Crystal; Space group; System; Method; Remark; Result
pristine Ni(111); -; ordered monolayer of the carboxylic acid C13H23F3O2 (R-COOH → RCOO* + ½ H2, R = 12,12,12-trifluorododecyl), 3.85 molecules per nm², 1 per cell; rev-vdW-DF2; "this kind of calculation missed its lab check; such tilts were far too large"; chain tilt with respect to the substrate normal 48 deg
α-quartz SiO2; P3_221, no. 154; K–Hf complex (K(i)–Hf(Si)), charge +1; r²SCAN; -; "O Bader charge (one atom, 3.2 Å from the defect center) -1.43 e; mean Bader charge per atom for 2 Si atoms lying 3.7 Å from the defect center 3.23 e; O Bader charge (one atom, 3.7 Å from the defect center) -1.43 e; O Bader charge (one atom, 4.2 Å from the defect center) -1.62 e; Si Bader charge (one atom, 4.3 Å from the defect center) 3.23 e; O Bader charge (one atom, 4.4 Å from the defect center) -1.62 e"
the reaction MoO(acac)2(OH)* → MoO(acac)2* + OH* on Mo(111); -; acac: acetylacetonate; optB88-vdW//rev-vdW-DF2; "the same calculation in rev-vdW-DF2 missed its lab check; close to its periodic image, so may depend on the cell's size"; forward barrier Ea,fwd, referenced to the adsorbed reactant 0.36 eV
amorphous GeS2; -; reaction Ge-S + NH3 → Ge-NH2 + H-S of one molecule with one Ge-S bond, at one 2.23 Å bond picked as typical, with the attacked Ge bonded to 4 S, and the leaving S to 2 Ge at an angle of 109° to the bond, at the transition state; r2SCAN+rVV10; "a learned potential made the glass; a higher saddle may lie on the way"; "net Bader charge of the germanium atom under attack 1.58 e; Bader charge on the leaving S atom -0.40 e; net atomic charge of the molecule's N from Bader analysis -1.30 e; AIM charge on the hydrogen atom being transferred 0.11 e"
Ni(CH2CHCH2)Cp adsorbed on Ni-terminated δ-Ni2Si(100) (axes b < a < c) precovered with 4.8 I per nm²; -; 1.05 nm² cell; rev-vdW-DF2; -; "net charge of the adsorbed species by Bader analysis 0.23 e; work function change upon adsorption, ΔΦ -0.80 eV; highest adsorbate normal-mode frequency (harmonic approximation) 3144 cm⁻¹"
amorphous GeSe; -; reaction Ge-Ge + NH3 → Ge-NH2 + H-Ge of one molecule with one Ge-Ge bond, at one 2.5 Å bond picked for a low transition state and for a low product, with the attacked Ge bonded to 3 Se and 1 Ge, and the leaving Ge to 4 Ge at angles of 82°, 107° and 112° to the bond, in the product; r2SCAN+rVV10; a learned potential made the glass; "net Bader charge of the germanium atom under attack 1.29 e; Bader charge on the leaving Ge atom 0.40 e; net atomic charge of the molecule's N from Bader analysis -1.37 e; AIM charge on the hydrogen atom being transferred -0.31 e"
α-quartz GeO2; P3_121, no. 152; Al on the Ge site, charge 0, spin 1/2, about C1 symmetry, nucleus: Ge with 4 O at 1.71 to 1.75 Å, 3.48 Å from the atom with the most spin; HSE; HSE06, which gave the structure, may spread the hole too far; "e²qQ/h of ⁷³Ge 17.0 MHz; quadrupole asymmetry parameter 0.58; Voronoi spin population of the atom -0.001 electrons; p-projected spin magnetization within the atom's PAW sphere -0.001 electrons"
reaction Rh(MeCp)(chd)* → Rh(chd)* + (MeCp)* on Rh(111) precovered with 7.6 O per nm²; -; 1.57 nm² cell, chd: 1,3-cyclohexadiene; rev-vdW-DF2; "this method missed its lab check on clean surfaces' barriers; includes a transfer of charge that depends on the cell, and is probably overstated; the layer has a lower arrangement that the search missed; the search may have missed a lower arrangement of the layer"; forward barrier Ea,fwd, referenced to the adsorbed reactant 1.11 eV
reaction Ru(Me-amd)2(CO)2* → Ru(Me-amd)2(CO)* + CO* on Ru(10-15) precovered with 11.8 H per nm²; -; 1.69 nm² cell, Me-amd: N,N'-dimethylacetamidinate; harmonic transition-state theory on r2SCAN+rVV10//rev-vdW-DF2; "the same calculation in rev-vdW-DF2 missed its lab check on clean surfaces' barriers; any barrier to entering the layer is left out; DFT didn't follow the whole path; may be too fast, as any rise to the separated fragments isn't counted"; log10(reaction probability per collision from the gas) at 300 °C, site blocking by the layer ignored 0.0
Si-doped rutile GeO2 (P42/mnm) with 6.25% of the Ge sites substituted (2.2×10²¹ cm⁻³); -; periodic array of neutral dopants, at the undoped r2SCAN lattice, no spin-orbit coupling; HSE06 on r2SCAN geometries; not checked against measurements; "conduction electron group velocity as a fraction of the undoped band's at the filling level for one electron per dopant atom, corrected for folding by the dopant superlattice 0.99; retained spectral weight (unfolded conduction band, at the level for 1 electron/dopant) 98 %; fraction of conduction-band weight on silicon at the level one electron per dopant would fill to 1.0 %; projected weight of the undoped conduction band on the atom to be replaced, at the level one electron per dopant would reach 3.4 %"
corundum (Al2O3); -; La–Ca complex (La(Al)–Ca(Al)), in its lowest form at each charge; HSE; not checked against measurements; "minimum principal component of the elastic dipole tensor, charge state -1, Fermi level at the valence band maximum (positive for expansion) 24.9 eV; median eigenvalue of Pij for q = -1 and EF = Ev (positive = lattice expansion) 58.0 eV; P_max(q = -1, EF = E_VBM), largest eigenvalue of the elastic dipole tensor (positive = expansion) 61.3 eV"
dissociation of adsorbed HCHO to adsorbed HCO and H on Ir(111) with 3.1 preadsorbed acetylacetonate ligands per nm²; -; 1.61 nm² cell, acac: acetylacetonate; optB88-vdW//rev-vdW-DF2; "the same calculation in rev-vdW-DF2 missed its lab check on clean surfaces' barriers; the layer rearranges into a lower form than its reference; the layer has a lower arrangement that the search missed; the layer rearranges into a higher form than its reference, and a lower one may exist; the search may have missed a lower arrangement of the layer; the saddle is mainly another motion than the bond's breaking"; transition-state energy relative to the separately adsorbed products 0.53 eV
non-crystalline In–Ga–Zn oxide with [In]:[Ga]:[Zn] = 1:1:4; -; "O atom (bonded to 1 In and 3 Zn; 3.35 Å from the defect) at an O vacancy (charge 0; the missing O was bonded to 4 Zn; nearest metals Zn at 1.6 Å, Zn at 1.7 Å, Zn at 1.8 Å, Zn at 1.8 Å and Ga at 3.5 Å)"; HSE06 on r2SCAN geometries; "such values missed their lab check; a learned potential made the glass"; ¹⁷O quadrupole coupling constant (C_Q) -2.97 MHz
gas-phase dissociative electron attachment e⁻ + CoH(iPr-amd) → CoH⁻ + iPr-amd; -; iPr-amd: N,N'-diisopropylacetamidinato; PBE0-D3(BJ)//ωB97X-D3(BJ); "not checked against measurements; a ground state's spin is unsure"; 0 K thermochemical threshold energy 2.92 eV
monoclinic ZrO2; P2_1/c, no. 14; Y–Ti complex (Y(Zr)–Ti(Zr)), charge -1, atom: O with 1 Ti at 1.82 Å, 1 Zr at 2.18 Å and 1 Y at 2.26 Å, 1.8 Å from the defect; r²SCAN; -; "net Bader charge on O in the ground state -1.22 e; O Bader charge variation ΔQ with respect to the perfect lattice 0.08 e"
monoclinic HfO2; P2_1/c, no. 14; N–N complex (N(O)–N(O)), on the O site with 3 Hf neighbours at a mean 2.08 Å and the O site with 3 Hf neighbours at a mean 2.08 Å, net spin 1 μB at charge +1 and 0 μB at charge 0; HISS; "it has rearranged away from the named sites; one charge is never the lowest (negative U)"; "configuration coordinate displacement ΔQ for the +1/0 transition 4.61 amu^½ Å; maximum ionic displacement between the +1 and 0 charge states 0.41 Å"